First-principles data

Within r2SCAN+rVV10, with independent particles, hexagonal In₂CaSb₂ [P6₃/mmc, no. 194] is found to have an extinction coefficient κ of the film at a wavelength of 193 nm of 1.99 and an optical constant n of the film at a wavelength of 193 nm of 0.76.

elpasolite CrNaRb₂F₆ was studied in r2SCAN+U (remark: the magnetic order is undecided), where its magnetization M equals 0.30 μ_B/atom.

Within r2SCAN with the coupling to phonons, monoclinic In₄HgTe₃ [P2/c, no. 13] is found to have a γ (r2SCAN) of 10.34 mJ/(mol K²).

Within r2SCAN, monoclinic RhNi₃Si₄(110) surface [P2₁/m, no. 11] (ISPIN = 1) is found to have a surface energy σ of 1.91 J/m².

tetragonal ZnLiRbS₂ [I4̄m2, no. 119] was studied in DD-r2SCANH with spin-orbit coupling, where its calculated band gap equals 4.74 eV.

Within AMSET without the carriers' screening of phonons (r2SCAN's bands fitted to HSE06's, without spin-orbit coupling), hexagonal Zn₂Ba₂Sb₂O [P6₃/mmc, no. 194] (temperature: 600, bands: hse06, carriers: holes, doping: 19) is found to have a thermoelectric power from AMSET for 10¹⁹ holes/cm³ at 600 K of 320 uV/K, a (S²σ)_max for hole doping (AMSET, T = 600 K) of 10.9 μW/(cm K²), a (S²σ)_max for hole doping along the highest-PF axis (AMSET, T = 600 K) of 14.6 μW/(cm K²), a p-type power factor anisotropy at 600 K (AMSET, best-axis peak over worst-axis value at the same doping) of 4.1 and a peak p-type ZT at 600 K with an assumed lattice thermal conductivity of 0.47.

triclinic Ag₂AsSe₃ [P1̄, no. 2] was studied in r2SCAN, where its enthalpy of formation equals -0.11 eV/atom.

BiBO3 [P21/c] was studied in HSE06, where its calculated minimum direct energy gap equals 4.43 eV.

Within r2SCAN, orthorhombic Al₂MgGeN₄ [Pmn2₁, no. 31] (gap: HSE06, wavelength: 589, thickness: 500) is found to have a calculated Kane energy EP of the lowest direct interband transition of 4.19 eV.

Li2Ti7Nb6O30 [P3] was studied in HSE06, where its calculated band gap equals 3.93 eV.

Within r2SCAN, rhombohedral ZnLuPO [R3̄m, no. 166] is found to have a κL along a at 300 K (BTE, r2SCAN) of 7.37 W/m-K, a b-axis lattice thermal conductivity at 300 K from the Boltzmann transport equation with r2SCAN of 7.37 W/m-K, a c-axis lattice thermal conductivity at 300 K from the Boltzmann transport equation with r2SCAN of 4.18 W/m-K, a thermal-conductivity-weighted median phonon mean free path at 300 K from r2SCAN BTE calculations of 43.4 nm, an average LTC at 300 K excluding isotope scattering, from r2SCAN Boltzmann transport calculations of 6.40 W/m-K and a Γ_4ph/Γ_total of heat-carrying phonons at 300 K (r2SCAN, BTE) of 7.3 %.

Within r2SCAN+rVV10, monoclinic Ta₃O₆N [Cm, no. 8] is found to have a modulus of elasticity in shear of 82 GPa and a modulus of elasticity of 219 GPa.

Within Boltzmann equation in the hybrid HSE06, tetragonal ZnLa₂BaO₅ [I4/mcm, no. 140] (temperature: 300) is found to have an average κL at 300 K (HSE06, BTE) of 2.10 W/m-K, a lattice contribution to the thermal conductivity at 300 K, minimized over direction (Boltzmann equation, HSE06 hybrid functional) of 2.02 W/m-K, a lattice thermal conductivity anisotropy ratio κ_max/κ_min at 300 K (BTE, HSE06) of 1.13, a mean ratio of phonon linewidth to phonon frequency at 300 K from the Boltzmann equation with HSE06 force constants of 4.26 % and a HSE06 BTE fraction of phonon thermal conductivity arising from intermode tunneling at 300 K of 23.71 %.

Within HSE06, orthorhombic GaFeMnO₄ [Imma, no. 74] (remark: without scattering by spins) is found to have a lattice thermal conductivity κa at 300 K (Boltzmann transport, HSE06 hybrid functional) of 14.37 W/m-K, a κL along b at 300 K (BTE, HSE06) of 14.69 W/m-K, a component of the lattice thermal conductivity tensor along c at 300 K (DFT-HSE06, BTE) of 15.09 W/m-K, a mean lattice contribution to the thermal conductivity at 300 K with all elements monoisotopic (Boltzmann equation, HSE06) of 14.76 W/m-K and a phonon thermal conductivity in the direction of highest conductivity at 300 K from HSE06 Boltzmann transport calculations of 15.09 W/m-K.

Within r2SCAN, cubic perovskite SrNbO3 [Pm-3m] is found to have a mass density of 5.76 g/cm^3, an E_hull (compound itself excluded from the hull) of 3 meV per atom, an E_coh of 6.42 eV/atom and a DOS(EF) of 0.24 per eV per atom.

tetragonal Cu₂SrO₂ [I4₁/amd, no. 141] was studied in r2SCAN, where its mass density equals 5.61 g/cm^3, its E_hull (compound itself excluded from the hull) equals 29 meV per atom and its E_coh equals 4.58 eV/atom. In experiments on it, the density is 5.54 g/cm³ (single crystal, X-ray density, X-ray diffraction).

monoclinic Ga₂Sr₃As₄(101̄) surface [C2/c, no. 15] was studied in r2SCAN+rVV10, where its surface energy σ equals 0.58 J/m².

trigonal V₃K₃O₈ [P3̄m1, no. 164] (gap: own, wavelength: 589, thickness: 500) was studied in r2SCAN+U, where its calculated optical absorption edge minus bandgap equals 0.76 eV, its calculated Kane energy EP of the lowest direct interband transition equals 0.00 eV, its n at 589 nm equals 2.42 and its birefringence at 589 nm equals 0.205.

Within HSE06, ZnSb2O6 [P42/mnm] is found to have a static k value of 11.5.

Within HSE06, wolframite WNiO₄ (remark: without scattering by spins) is found to have a lattice thermal conductivity κa at 300 K (Boltzmann transport, HSE06 hybrid functional) of 7.14 W/m-K, a κL along b at 300 K (BTE, HSE06) of 5.68 W/m-K, a component of the lattice thermal conductivity tensor along c at 300 K (DFT-HSE06, BTE) of 10.50 W/m-K, a mean lattice contribution to the thermal conductivity at 300 K with all elements monoisotopic (Boltzmann equation, HSE06) of 7.83 W/m-K and a phonon thermal conductivity in the direction of highest conductivity at 300 K from HSE06 Boltzmann transport calculations of 10.50 W/m-K.

Within r2SCAN+rVV10, orthorhombic AuY₃O [Pnma, no. 62] is found to have a bulk elastic modulus of 97 GPa.

trigonal HfZnN₂ [P3m1, no. 156] was studied in an optimally tuned hybrid with spin-orbit coupling, where its calculated band gap equals 3.33 eV.

tetragonal MnTi₂ [I4/mmm, no. 139] was studied in r2SCAN, where its magnetization M equals 0.38 μ_B/atom.

Within r2SCAN, monoclinic Mg₃SeS₂ [Cc, no. 9] is found to have a κL along a at 300 K (BTE, r2SCAN) of 14.26 W/m-K, a b-axis lattice thermal conductivity at 300 K from the Boltzmann transport equation with r2SCAN of 12.11 W/m-K, a c-axis lattice thermal conductivity at 300 K from the Boltzmann transport equation with r2SCAN of 14.37 W/m-K, a thermal-conductivity-weighted median phonon mean free path at 300 K from r2SCAN BTE calculations of 103.9 nm, an average LTC at 300 K excluding isotope scattering, from r2SCAN Boltzmann transport calculations of 14.08 W/m-K and a Γ_4ph/Γ_total of heat-carrying phonons at 300 K (r2SCAN, BTE) of 8.3 %.